Simulation summary

DFT (PBEsol) predicts that PbTiO3 (perovskite, 8 f.u. cell, 2 Zr in place of Ti) (single quasirandom supercell with P4mm symmetry at zero stress) (remark: not checked against measurements; functionals give different forms of the perovskite cell) has a lowest zone-centre optical mode frequency (40-atom cell, LO–TO splitting neglected) of 43 1/cm and a highest zone-centre optical phonon frequency in the 40-atom cell without LO-TO splitting of 834 1/cm.
DFT (PBEsol) predicts that a superlattice of alternating (001) layers of perovskite SrTiO3 and CaTiO3 (3 and 1 cation planes in turn, stress-free, space group Pmc21) (remark: not checked against measurements) has a lowest zone-centre optical mode frequency (80-atom cell, LO–TO splitting neglected) of 47 1/cm and a highest zone-centre optical phonon frequency in the 80-atom cell without LO-TO splitting of 818 1/cm.
DFT (PBEsol) predicts that anatase TiO2 co-doped with 1 Zn and 1 W on Ti sites per 16 formula units (zero-stress geometry, most favorable configuration found, SG Pmm2) (remark: not checked against measurements) has a lowest zone-centre optical mode frequency (48-atom cell, LO–TO splitting neglected) of 53 1/cm and a highest zone-centre optical phonon frequency in the 48-atom cell without LO-TO splitting of 862 1/cm.
DFT (PBEsol) predicts that the 8-formula-unit BaTiO3 perovskite supercell with 3 Nd substituted for Ba and 3 Al for Ti (one SQS realization, zero-stress geometry, s.g. P1) (remark: not checked against measurements) has a lowest zone-centre optical mode frequency (40-atom cell, LO–TO splitting neglected) of 47 1/cm and a highest zone-centre optical phonon frequency in the 40-atom cell without LO-TO splitting of 802 1/cm.
DFT (PBEsol) predicts that indium-doped TiO2 anatase with interstitial hydrogen (1 In in place of Ti and 1 H_int in 16 formula units) (lowest-energy ordering sampled, stress-free Pm structure) (remark: not checked against measurements) has a lowest zone-centre optical mode frequency (49-atom cell, LO–TO splitting neglected) of 52 1/cm and a highest zone-centre optical phonon frequency in the 49-atom cell without LO-TO splitting of 3397 1/cm.